{"compound": "InAl3P3Sb", "space_group": "Cm", "method": "PBEsol", "volume [Å³/atom]": 23.7}
{"compound": "LaMn2SiN", "space_group": "No. 63", "method": "MVS", "remark": "not the ground state", "density of states within about 0.4 eV of the Fermi level [states/eV per atom]": 0.646, "spin polarisation near the Fermi level [%]": 2.10, "largest spin moment on one atom [μB]": 2.833}
{"compound": "InGa3Sb4", "space_group": "Pmm2", "system": "neutral In-on-Ga antisite (site 1 of 2), 32-atom cell, from the pure elements", "method": "PBEsol", "formation energy [eV]": 0.19}
{"compound": "Bi2Sb4SeTe8", "space_group": "No. 8", "method": "PET-OMat-S+D3(BJ) (machine-learned potential)", "formation energy [eV/atom]": -0.17}
{"compound": "Cr2Ga2Se3S3", "space_group": "No. 8", "method": "HSE06", "remark": "doubtful: it includes the strain energy of another functional's geometry", "energy of mixing from CrGaSe3 and CrGaS3 in the Cmc21 structure [meV/atom]": 11.05}
{"compound": "KMnCl3", "space_group": "P4/mbm", "system": "(100) surface, 10.3 Å film", "method": "r2SCAN", "remark": "not the ground state", "electron affinity [eV]": 3.56}
{"compound": "paraelectric barium aluminum oxide", "system": "Sc-on-Al substitution, 1-in-12 replacement", "method": "MACE-MPA-0+D3(BJ) (machine-learned potential)", "substitution energy [eV]": -0.13}
{"compound": "IrZnGa4", "space_group": "I4/mcm", "method": "r2SCAN", "lattice constant a [Å]": 6.321, "lattice constant c [Å]": 9.865}
{"compound": "Sc3Cu", "space_group": "No. 71", "system": "(010) facet, 4.8 Å thin film", "method": "vdW-DF2", "density of states within about 0.2 eV of the Fermi level [states/eV per atom]": 2.029}
{"compound": "Ti2Rh6B", "space_group": "No. 225", "system": "Ta-on-Ti substitution, 1-in-8 replacement", "method": "LDA", "remark": "doubtful: it includes the strain energy of another functional's geometry", "substitution energy [eV]": 0.29}
{"compound": "In2PSb", "space_group": "No. 164", "system": "neutral vacant P site (site 1 of 2), cell size N_atoms = 36", "method": "HSE06", "density of states within about 0.4 eV of the Fermi level [states/eV per atom]": 0.345}
{"compound": "InGaAl4As6", "space_group": "P3m1", "system": "neutral As-on-In antisite, 48-atom cell, from the pure elements", "method": "r2SCAN", "formation energy [eV]": 1.70}
{"compound": "Sr2ZnNAs", "space_group": "No. 11", "system": "(100) facet, 19.5 Å thin film", "method": "HSE06", "ionization energy [eV]": 2.49}
{"compound": "RhAl6Ge2", "space_group": "P-62m", "system": "(10-10) surface, 17.5 Å film", "method": "LDA", "calculated band gap [eV]": 0.00}
{"compound": "Mn5Ga6", "space_group": "No. 71", "system": "(001) facet, 17.7 Å thin film", "method": "PBEsol", "surface energy [J/m2]": 1.59}
{"compound": "CuAgIrBr6", "space_group": "No. 146", "method": "optB86b-vdW", "net magnetic moment [μB/atom]": 0.11}
{"compound": "K2MnHgCl6", "space_group": "No. 2", "system": "(110) facet, 7.2 Å thin film", "method": "HISS", "remark": "not the ground state", "largest spin moment on one atom [μB]": 4.508}
{"compound": "La3RuIn", "space_group": "No. 194", "system": "(10-10) facet, 19.5 Å thin film", "method": "HSEsol", "calculated band gap [eV]": 0.00}
{"compound": "LaScNi2Ga2", "space_group": "No. 164", "system": "(10-10) facet, 14.7 Å thin film", "method": "r2SCAN+rVV10", "remark": "doubtful: the cells may differ in a second way, such as a distortion that only some of them made, so their differences needn't come from the stated change", "work function [eV]": 3.68}
{"compound": "Ni3In", "space_group": "P63/mmc", "system": "(0001) surface, 6.2 Å film", "method": "optB88-vdW", "remark": "doubtful", "spin polarisation near the Fermi level [%]": -53.68}
{"compound": "Rb3AuI2", "space_group": "No. 139", "system": "neutral vacant Rb site (next to 1 Au and 5 I), cell size N_atoms = 30", "method": "r2SCAN+D4", "net spin moment of the cell [μB]": 1, "largest spin moment on one atom [μB]": 0.313}
{"compound": "Ti2NbSb", "space_group": "No. 123", "method": "PET-OMat-S (machine-learned potential)", "bulk modulus [GPa]": 124}
{"compound": "Ni3Cu2Ga", "space_group": "C2/m", "method": "HSE06", "remark": "doubtful", "density of states within about 0.4 eV of the Fermi level [states/eV per atom]": 0.276}
{"compound": "YIrO5", "space_group": "No. 15", "system": "S-on-O substitution (site 1 of 3), 1-in-20 replacement", "method": "LDA", "density of states within about 0.4 eV of the Fermi level [states/eV per atom]": 0.626}